trigonal Pt2HfSe3Te3 in P3m1, No. 156 by rev-vdW-DF2 -> theoretical bandgap energy 0.00 eV
monoclinic In2K2S3Te in C2, No. 5, under biaxial strain of +1% in the (010) plane by MGGAC -> theoretical bandgap energy 2.98 eV
monoclinic C13H9BrN2O2Te in P21/c, No. 14 by HSE06+D3 -> theoretical bandgap energy 2.20 eV
rhombohedral lead strontium telluride (Pb4SrTe5) in R-3m, No. 166 by PBE0 -> theoretical bandgap energy 2.10 eV
trigonal barium magnesium copper arsenide (Ba3Mg2Cu2As4) in P-3m1, No. 164, uniaxial strain ε = -1% along [11-20] by B1WC -> theoretical bandgap energy 0.94 eV
triclinic palladium aluminum chloride (PdAlCl6) in P-1, No. 2, lattice fixed to that of PdGaCl6 by GAM -> theoretical bandgap energy 0.00 eV
Cu4CdHgSn2Te8 in Amm2, at 8 GPa by HSE06 -> theoretical bandgap energy 0.64 eV
monoclinic AgLa2As2O in C2/m, No. 12, uniaxial strain ε = +0.8% along [001] by r2SCAN -> theoretical bandgap energy 0.34 eV
hexagonal Gd-Rh-Ga compound GdRhGa in P-62m, No. 189 by LDA+U+SOC -> theoretical bandgap energy 0.00 eV
rhombohedral Ga3In5Sb4As4 in R3m, No. 160 by HSE06 -> theoretical bandgap energy 0.00 eV
tetragonal zinc orthosilicate in I-42d, No. 122, uniaxial strain ε = -2% along [001] by HSE06@PBE -> theoretical bandgap energy 4.69 eV; vs measured: unstrained Zn2SiO4 (willemite, R-3): band gap = 5.4 eV
orthorhombic Mn2B2Si in Cmmm, No. 65 by PBEsol+DMFT -> theoretical bandgap energy 0.00 eV